DFT results

| crystal | symmetry | case | method | remark | result |
|---|---|---|---|---|---|
| clean W(110) | - | I atom (bonded to 3 W of the surface) of reacted TiI4 (split into I3Ti (on W) and I (on W)), at a coverage of 0.88/nm² | r2SCAN on r2SCAN+rVV10 geometries | other products may be lower | Bader charge of I (ground state) -0.48 e; Bader charge of I (with the core hole, counting its charge) -0.13 e; adsorbate's gain of Bader electrons with the core hole (which overstates the charge transfer) 0.74 |
| (101)-oriented α-cristobalite SiO2 with a single-silanol surface concentration of 4.9 × 10¹⁴ cm⁻² | - | I atom (bonded to In; accepting an H bond from O; one of 3 alike) of intact adsorbed InI3, at a coverage of 0.61/nm² | r2SCAN on r2SCAN+rVV10 geometries | - | Bader charge of I (ground state) -0.43 e; Bader charge of I (with the core hole, counting its charge) 0.19 e; adsorbate's gain of Bader electrons with the core hole (which overstates the charge transfer) 0.09; range of the initial-state I 3d5/2 shifts over the like atoms (highest less lowest) 0.23 eV |
| hydroxylated monoclinic ZrO2(-111), with 4.5 bridging OH per nm² | - | I atom (bonded to Zr of the surface; accepting 2 H bonds from O) of reacted HI (split into I (on Zr) and H (on O)), coverage 0.75 per nm² | r2SCAN on r2SCAN+rVV10 geometries | other products may be lower | Bader charge of I (ground state) -0.69 e; Bader charge of I (with the core hole, counting its charge) 0.06 e; adsorbate's gain of Bader electrons with the core hole (which overstates the charge transfer) 0.25 |
| bare In0.5Ga0.5As(110) | - | I atom (bonded to In of the surface) of reacted SiH2I2 (split into H2ISi (on As) and I (on In)), coverage 0.69 per nm² | r2SCAN on r2SCAN+rVV10 geometries | the alloy is an ordered stand-in; other products may be lower | Bader charge of I (ground state) -0.49 e; Bader charge of I (with the core hole, counting its charge) 0.12 e; adsorbate's gain of Bader electrons with the core hole (which overstates the charge transfer) 0.34 |
| Ni | Fm-3m | I_i, ferromagnetic, other low-energy site, I kicks out a host Ni atom and occupies its site, I coordinated by 12 Ni, host Ni displaced off lattice sites, 0.36 Å from the nearest ideal Ni site | RPBE | - | Bader charge of I 0.02 e; Bader volume of I 17.5 Å³; magnetic moment of I 0.02 μB; change in total magnetic moment from the perfect crystal -3.5 μB |
| clean Cu2O(111) surface | - | I atom (bonded to Cu of the surface) of reacted SiH2I2 (split into H2ISi (on Cu and O) and I (on Cu)), at a coverage of 0.81/nm² | r2SCAN on r2SCAN+rVV10 geometries | another termination may be more stable; the surface is metastable, as it has a lower form; includes a rearrangement of the slab; other products may be lower | Bader charge of I (ground state) -0.41 e; Bader charge of I (with the core hole, counting its charge) 0.13 e; adsorbate's gain of Bader electrons with the core hole (which overstates the charge transfer) 0.39 |
| clean monoclinic HfO2(-111) surface | - | I atom (bonded to 2 Hf of the surface) of reacted TiI4 (split into I3Ti (on Hf and O) and I (on Hf)), at a coverage of 0.76/nm² | r2SCAN on r2SCAN+rVV10 geometries | other products may be lower | Bader charge of I (ground state) -0.60 e; Bader charge of I (with the core hole, counting its charge) 0.09 e; adsorbate's gain of Bader electrons with the core hole (which overstates the charge transfer) 0.23 |
| (0001)-oriented wurtzite-phase ZnO, surface-hydroxylated to 5.6 bridging OH groups/nm² | - | I atom (in I3Sn; bonded to Sn) of the adsorbed product of the step O-H* + SnI4 → O-SnI3* + HI, at a coverage of 0.92/nm² | r2SCAN on r2SCAN+rVV10 geometries | the slab has an unscreened polarization field; the product may have lower forms; less sure, as electrons probably drifted into a level that the hole pulls down | Bader charge of I (with the core hole, counting its charge) 0.21 e; adsorbate's gain of Bader electrons with the core hole (which overstates the charge transfer) 0.38 |